ordered Ge0.25Si0.75O2 (space group No. 12), biaxially strained by +1% in the (100) plane by rigid-ion Morse (force field) -> volume 8.7 Å³/atom